formula  symmetry  case  method  result
FeCo2InN  P4/mmm  -  AM05  mean density of states in a window of roughly ±0.2 eV centred on EF 1.118 states/eV per atom; spin polarisation of the electronic states near the Fermi level -40.41 %; largest single-site spin moment (m_max) 1.624 μ_B
Y2FeAu  P4/mmm  +1.5% biaxial strain in the (001) plane, other dimensions held  LDA+SOC  mean density of states in a window of roughly ±0.2 eV centred on EF 1.087 states/eV per atom; largest single-site spin moment (m_max) 1.187 μ_B; magnitude of the largest atomic orbital magnetic moment 0.057 μ_B
Ti2SiCrC4  P3m1  -  DFT (LDA)  mean density of states in a window of roughly ±0.2 eV centred on EF 0.340 states/eV per atom; spin polarisation of the electronic states near the Fermi level 1.64 %; largest single-site spin moment (m_max) 1.466 μ_B
Pb2Cd2SeTe3  I4/mmm  on the lattice of Sn2Cd2SeTe3  DFT (r2SCAN)  mean density of states in a window of roughly ±0.2 eV centred on EF 0.207 states/eV per atom